DFT results

We ran HSE06 on r2SCAN geometries on a Ga atom (with a share of the trapped electrons; neighbours O at 1.90, 1.91, 2.13 and 2.14 Å; nearest metal Ga at 2.38 Å; 4.44 Å from the defect) at interstitial H (charge -1; as a hydroxyl; nearest metals Ga at 2.3 Å, Ga at 2.4 Å, Ga at 2.6 Å, Ga at 2.7 Å and Zn at 3.1 Å) in amorphous Ga-Zn mixed oxide with a molar Ga-to-Zn ratio of 5:1 (remark: such values missed their lab check; a learned potential made the glass; metals trap two of the electrons) and found that its ⁷¹Ga QCC (C_Q) is -32.3 MHz and its EFG asymmetry parameter η is 0.34.

We ran DD-PBE0 on HSE06 geometries on an Ir atom occupying a Si lattice site in zinc-blende SiGe (an ordered alloy, charge 0, spin 1/2, about C3v symmetry, nucleus: Ir with 4 Ge at 2.38 to 2.39 Å, part of the defect and with the most spin) (remark: transition-metal guests' couplings missed their lab check; much of the isotropic part may be the PAW potential's error; the PAW potential made test molecules' isotropic parts too large; the orbital term is left out, and may be large; the isotropic part lacks core polarization) and found that its isotropic hyperfine constant a_iso of iridium-193 is -6.66 MHz.